Computed values

PET-OMat-S (machine-learned potential) predicts that Zn at the Sn position (site 3 of 3) in Ca2Ag3AlSn4 (space group C222) (1 in 12) has a substitution energy E_sub of 0.24 eV. rVV10 predicts that a neutral Pu vacancy in PuNTe (space group P4/nmm) (24-atom cell) has a N(E) within ~0.4 eV of E_F of 1.341 states/eV per atom, a spin polarization near the Fermi level of 52.10 %, a total magnetization of the cell of 23.73 Bohr magnetons and a highest spin moment of any atom of 3.441 Bohr magnetons. GGA-PBEsol gives the BaSn2Te3(11-20) surface (space group P-3m1) (9.2 Å film) an ionization potential of 4.07 eV. r2SCAN+D4 predicts that the Ag5Al(010) surface (space group Cmmm) (6.0 Å film) has a surface energy σ of 1.28 J/m2. HSE06 gives the (100) surface plane of Ca3N2 (tricalcium dinitride) (space group C2/m) (4.9 Å film) a mean distance to the closest neighbouring atom of 2.340 Å, a film thickness measured between the outermost atomic centers of 3.901 Å and a shortest interatomic distance d_min of 2.286 Å. LDA predicts that the CeCuOTe(100) surface (space group P4/nmm) (8.1 Å film) has a N(E) within ~0.2 eV of E_F of 2.161 states/eV per atom, a spin polarization near the Fermi level of 90.65 % and a highest spin moment of any atom of 0.890 Bohr magnetons. HSE06 predicts that the Ru4Rh(0001) surface (space group P-3m1) (21.3 Å film) has a N(E) within ~0.2 eV of E_F of 0.835 states/eV per atom. AM05 predicts that a neutral Os vacancy defect in Cs2OsCl4Br2 (space group I4/mmm) (36-atom cell) has a N(E) within ~0.4 eV of E_F of 0.803 states/eV per atom, a spin polarization near the Fermi level of -8.31 %, a total magnetization of the cell of 7.905 Bohr magnetons and a highest spin moment of any atom of 1.867 Bohr magnetons. r²SCAN predicts that the (010) surface plane of Co2V2O7 (cobalt(II) pyrovanadate) (space group C2/m) (8.5 Å film) (remark: doubtful: the cell isn't fully relaxed) has a surface energy σ of 0.64 J/m2. GGA-PBEsol predicts that the KNaEuNbO5(100) surface (space group P4/nmm) (8.5 Å film) has a highest spin moment of any atom of 6.084 Bohr magnetons. SevenNet-l3i5 (machine-learned potential) predicts that CoAu5 (space group P4/mmm) has a Voigt–Reuss–Hill shear modulus of 18.38 GPa, a Young's modulus (Voigt–Reuss–Hill average) of 53.12 GPa, an elastic stiffness constant C11 of 187.8 GPa, an elastic stiffness constant C12 of 153.0 GPa, an elastic stiffness constant C13 of 153.3 GPa and an elastic stiffness constant C33 of 163.9 GPa. HISS gives Cd at the Ca position in Ca2WO5 (space group C2) (1 in 8) a computed largest E_g near the Fermi energy of 5.785 eV and a computed energy separation between the highest filled and lowest empty states of 5.785 eV. r²SCAN gives the (100) surface of SrLa7 (space group Immm) (7.4 Å film) a work function φ of 2.74 eV. MS-B86bl predicts that the Y3ZnGa2(10-10) surface (space group P-3m1) (12.9 Å film) has a work function φ of 3.13 eV. HSE06 gives In4NAs3 (space group P21) a computed energy separation between the highest filled and lowest empty states of 0.068 eV. HSE12s gives the AuBiTe(001) surface (space group P213) (6.9 Å film) a conduction band minimum below the vacuum level of 4.33 eV. r2SCAN+D4 gives the Cd3SSeTe(010) surface (space group Cc) (3.8 Å film) a conduction band minimum below the vacuum level of 3.51 eV. r²SCAN gives the Ca2Pd3Sb2(100) surface (space group C2/m) (5.0 Å film) (remark: doubtful) a N(E) within ~0.2 eV of E_F of 0.631 states/eV per atom. r²SCAN predicts that a neutral P interstitial in Al8NP7 (space group P-4m2) (64-atom cell) has a maximum atomic displacement in the host lattice of 0.907 Å. GGA-PBEsol predicts that CuRu2PtZn (space group C2/c) has a volume per atom of 13.4 Å³/atom. LDA predicts that the (110) surface of ScPtAgZn (space group F-43m) (9.0 Å film) (remark: doubtful: it includes the strain energy of another functional's geometry) has a surface energy σ of 1.73 J/m2. r2SCAN+D3(BJ) predicts that Ge substituting for N (site 5 of 7) in In6AlN7 (space group R3m) (14.3% Ge) (remark: doubtful) has a total magnetization of the cell of 0.156 Bohr magnetons and a highest spin moment of any atom of 0.070 Bohr magnetons. DD-r2SCANH gives a neutral At vacancy defect in La2Cl5At (space group Pm) (32-atom cell) a computed largest E_g near the Fermi energy of 3.037 eV, a computed energy separation between the highest filled and lowest empty states of 1.999 eV, a total magnetization of the cell of 1 Bohr magnetons and a highest spin moment of any atom of 0.163 Bohr magnetons. r2SCAN+D3(BJ)-ATM gives a neutral Hf vacancy defect in HfTaVC2 (space group R3m) (35-atom cell, from the pure elements) a formation energy of 5.43 eV. LDA gives P at the O position (site 2 of 2) in TlC4O2F2 (space group P-1) (12.5% P) (remark: doubtful: the moment doesn't fit the electron count, so bands are partly filled on this k-mesh) a total magnetization of the cell of 0.611 Bohr magnetons and a highest spin moment of any atom of 0.090 Bohr magnetons. PBEsol+DMFT predicts that the NiFe2Se4(001) surface (space group C2/m) (15.6 Å film) has a largest long-lived d-shell local moment in the paramagnetic state of 2.066 Bohr magnetons and a maximum equal-time d-shell moment of 2.494 Bohr magnetons. r²SCAN predicts that a neutral Ta interstitial in VTaCSi (space group P-3m1) (32-atom cell) has a maximum atomic displacement in the host lattice of 1.881 Å. MACE-MPA-0 (machine-learned potential) gives N at the O position (site 3 of 3) in LiRuPb2O6 (space group P21/c) (1 in 24) a substitution energy E_sub of 3.22 eV. PET-OMat-S (machine-learned potential) predicts that Ti5WRu6 (space group Immm) has a softest optical mode frequency at q = 0 (negative if unstable) of 112.0 1/cm. r²SCAN predicts that CrRu2Sn (space group R-3m) has a N(E) within ~0.4 eV of E_F of 0.336 states/eV per atom and a highest spin moment of any atom of 2.633 Bohr magnetons. HSE03 predicts that a neutral Ag vacancy defect in La5Ag2Zn (space group I4/mcm) (32-atom cell) has a N(E) within ~0.4 eV of E_F of 1.041 states/eV per atom. HSE06 gives the Au5AgZn4(110) surface (space group P4/mmm) (4.3 Å film) a computed band gap of 0.00 eV.